DFT results

At the PBE+D3(BJ) level, Hf1 S6 Ta1 V1 (P3m1) shows a volume of 18.8 Å³/atom. According to r2SCAN+rVV10, In3PAsSb (Imm2) (remark: doubtful: the gap is so narrow that the bands may be inverted) has a m$_{e}$* of 0.03 m_0.